DFT results

According to HSE, a C_As-N_As pair in zincblende GaAs (No. 216) has a binding energy of the complex (positive if bound) for C_As[-1] + N_As[0] ⇌ (C_As-N_As)[-1] of -0.22 eV.
According to HSE, a La_Hf-Sc_Hf pair in o-HfO2 (No. 29) has a binding energy of the complex (positive if bound) for E_F = E_v + E_g/2 of -0.11 eV and a binding energy of the complex (positive if bound) for n-type limit, E_F = E_c of -0.11 eV.
At the HSE level, a Mg_In-F_i pair in c-In2O3 (remark: Mg_In–F_i(0) can rearrange into a lower defect; Mg_In–F_i can rearrange into a lower defect; the host may rearrange around Mg_In(+1); F_i(+1) can rearrange into a lower defect; F_i can rearrange into a lower defect) shows a binding energy of the complex (positive if bound) for Fermi level at the host's own trapped hole's level of -0.04 eV.
According to HSE, a Mg_Si-Ti_Si pair in beta-Si3N4 (remark: some electrons of Mg_Si–Ti_Si(-3) may be the host's own) has a binding energy of the complex (positive if bound) for Mg_Si[-2] + Ti_Si[-1] ⇌ (Mg_Si-Ti_Si)[-3] of -1.20 eV.